[r2SCAN] W(110)/a-HfO2/W(110) (+6.2 O/nm²), W atom (bonded to 14 W at 2.73 to 3.21 Å; 4.5 Å into the electrode from the electrode's outer plane) in a stack (remark: one small model of the interface; the stack has a lower, rebuilt form): q_Bader(W) in the ground state = 0.01 e
[r²SCAN on r²SCAN+rVV10 geometries] bare W(110), surface W atom (bonded to 10 W, and to Br of the adsorbate; level with the adsorbate-free surface's top heavy atom; one of 2 alike) beside reacted HBr (split into Br (on W) and H (on W)), coverage 0.88 per nm² (remark: other products may be lower): ground-state q_Bader(W) = 0.09 e, Bader charge of W with the core hole (hole charge included) = -0.48 e
[r2SCAN] additional tungsten atom in the amorphous Ru50Zr50 matrix, relaxed from the largest voids, mean over sites (remark: a learned potential made the glass): Bader partial charge of tungsten at the transition state of the lowest-activation-energy hop = -0.26 e, atomic volume of W from Bader analysis, saddle point of the easiest hop = 20.4 Å3, magnetic moment of W at the saddle point of the jump with the lowest migration barrier = 0.0 μ_B, first-neighbor distance of W at the saddle of the hop with the lowest activation energy = 2.38 angstrom
[r2SCAN] TiC in Fm-3m, W migration by the vacancy mechanism, on Ti's site, paired with a vacancy of Ti: net Bader charge of the W atom in the transition state = 1.49 e, local magnetic moment on W in the transition state = 0.0 μ_B, saddle-point relaxation volume = 2.4 Å3, d_min(W-C) at the TS = 2.02 angstrom
[r2SCAN] TaN (tantalum nitride) in P-6m2, hexagonal, vacancy-mediated W diffusion, on Ta's site, paired with a vacancy of Ta: net Bader charge of the W atom in the transition state = 1.39 e, local magnetic moment on W in the transition state = 0.01 μ_B, saddle-point relaxation volume = -2.5 Å3, d_min(W-N) at the TS = 2.12 angstrom
[r²SCAN on r²SCAN+rVV10 geometries] bare Ru(0001) slab, W atom (in C4O4W; bonded to 4 C, and to 4 Ru of the surface) of the adsorbed product of the step W(CO)5* → W(CO)4* + CO* (earlier: W(CO)6 dissociates at its bond to CO), coverage 0.99 per nm² (remark: the product may have lower forms): ground-state q_Bader(W) = 1.39 e, Bader charge of W with the core hole (hole charge included) = 0.95 e, number of electrons gained by the adsorbate on core-hole formation from Bader analysis, which overestimates the charge transfer = 1.13
[r2SCAN] 2H-tungsten diselenide in P6_3/mmc, hexagonal, complex formed by substitutional Mo on the W site and a vacant Se site (MoW–VSe), 2H polytype, at the measured lattice, charge 0: average net Bader charge of 2 tungsten atoms at a distance of 2.5 Å from the defect centre = 0.91 e, average net Bader charge of 2 selenium atoms at a distance of 2.6 Å from the defect centre = -0.55 e, Bader charge of one Se atom 2.8 Å from the defect center = -0.52 e, average net Bader charge of 2 selenium atoms at a distance of 3.4 Å from the defect centre = -0.56 e, average net Bader charge of 2 tungsten atoms at a distance of 3.5 Å from the defect centre = 1.08 e, average net Bader charge of 2 selenium atoms at a distance of 3.5 Å from the defect centre = -0.51 e
[r²SCAN on r²SCAN+rVV10 geometries] bare C54-TiSi2(001), W atom (bonded to 6 F, and to 2 Si and Ti of the surface) of intact adsorbed WF6, coverage 0.64 per nm² (remark: the thin slab distorts; the surface is metastable, as it has a lower form; at best metastable, as a reacted form is lower): ground-state q_Bader(W) = 2.21 e, Bader charge of W with the core hole (hole charge included) = 1.77 e, number of electrons gained by the adsorbate on core-hole formation from Bader analysis, which overestimates the charge transfer = 1.22
[r2SCAN] Nb2N (diniobium nitride) in P-31m, trigonal, vacancy-mediated W diffusion, on Nb's site, paired with a vacancy of Nb: QTAIM charge of W in the ground-state configuration = 0.40 e, magnetic moment of W in the lowest-energy state = 0.0 μ_B, relaxation volume in the lowest-energy state = -6.4 Å3, shortest W-N distance in the lowest-energy state = 2.10 angstrom
[r²SCAN+rVV10] one W atom on free-standing single-layer h-BN with an SW (55-77) defect, where it lands from below (remark: the atom heals the defect): Bader effective charge of W, positive for electron loss = 0.54 e, Hirshfeld magnetic moment of W = 0.00 μ_B, total spin moment M_tot = 0 μ_B, shortest W–N distance d_min = 1.95 angstrom, shortest W–B distance d_min = 2.02 angstrom
[r²SCAN on r²SCAN+rVV10 geometries] β-Si3N4 (0001) with surface densities of 6.0 nm⁻² for NH2 and 6.0 nm⁻² for NH, W atom (in Cl4W; bonded to 4 Cl, and to N of the surface) of the adsorbed product of the step N-H* + WCl5 → N-WCl4* + HCl, coverage 0.67 per nm² (remark: the product may have lower forms): ground-state q_Bader(W) = 2.21 e, Bader charge of W with the core hole (hole charge included) = 1.99 e, ground-state spin moment on the tungsten atom = 0.84 μ_B, μ_spin(W) with the core hole = 0.75 μ_B, number of electrons gained by the adsorbate on core-hole formation from Bader analysis, which overestimates the charge transfer = 0.50
[r2SCAN] Ir (iridium) in Fm-3m, cubic, tungsten on the iridium sublattice at the γus configuration for (111) slip by 1/6[11-2]: net atomic charge of W from Bader analysis, site nearest the fault plane = 1.34 e, nearest-neighbour distance of W at the site closest to the fault plane = 2.662 angstrom, Bader charge of W far from the fault = 1.36 e, shortest bond length of W in the bulk-like region away from the fault = 2.699 angstrom, relaxation volume far from the fault = 1.3 Å3